DFT results

PET-OMat-S (machine-learned potential) gives FeCoPt2 (Cmmm) (under +3% shear between [001] and [010]) a ΔE vs. the undeformed cell of 4.306 meV atom⁻¹ and a shearing stress of 3.336 GPa.
PBE gives Sc2GaAlN4 (Cm) (-3% biaxial strain parallel to (001)) a ΔE vs. the undeformed cell of 24.98 meV atom⁻¹ and an average of the two in-plane principal stresses (tension taken as positive) of -12.85 GPa.
PBE+D3 predicts that zinc-blende GaAs (F-43m) (+2% biaxial strain in the (110) plane, other dimensions held) has a ΔE vs. the undeformed cell of 8.857 meV atom⁻¹ and an average of the two in-plane principal stresses (tension taken as positive) of 2.776 GPa.
rev-vdW-DF2 gives WOSe (P-6m2) (uniaxially strained by -4.5% along [0001], zero transverse strain) a ΔE vs. the undeformed cell of 6.844 meV atom⁻¹ and a tension-positive uniaxial stress of -3.237 GPa.
MEAM (force field) gives B2 NiMn (Pm-3m) (+2% biaxial strain in the (001) plane) a ΔE vs. the undeformed cell of -3.713 meV atom⁻¹ and an average of the two in-plane principal stresses (tension taken as positive) of -1.322 GPa.
PET-OMat-S (machine-learned potential) predicts that Ag5Cl3I2 (Immm) (+3% (001) biaxial strain, out-of-plane dimension fixed) has a ΔE vs. the undeformed cell of 10.39 meV atom⁻¹ and an average of the two in-plane principal stresses (tension taken as positive) of 2.071 GPa.
PET-MAD-S 1.6 (machine-learned potential) predicts that paraelectric lithium metaniobate (R-3c) (ε_[1-100] = +1%, uniaxial) has a ΔE vs. the undeformed cell of 0.700 meV atom⁻¹ and a tension-positive uniaxial stress of 2.139 GPa.
LDA predicts that Ge7Si (C2/m) (+1% biaxial strain parallel to (001)) has a ΔE vs. the undeformed cell of 2.393 meV atom⁻¹ and an average of the two in-plane principal stresses (tension taken as positive) of 1.755 GPa.